monoclinic Ge2SSeSn2Te2 in Pm; r²SCAN+rVV10; average nearest-neighbor distance around Se (CN = 3): 2.585 Å; average nearest-neighbor distance around Te (CN = 3): 2.856 Å
ZnInAlSe3S in P1; hybrid DFT (HSE06); average nearest-neighbor distance around Se (CN = 3): 2.491 Å
monoclinic Au2Cs2SeTe3Zn2 in Cm; hybrid DFT (HSE06); average nearest-neighbor distance around Se (CN = 3): 2.484 Å; average nearest-neighbor distance around Te (CN = 3): 2.667 Å
orthorhombic Cu2NaPS2Se2 in Fmm2; hybrid DFT (HSE06); average nearest-neighbor distance around Se (CN = 3): 2.386 Å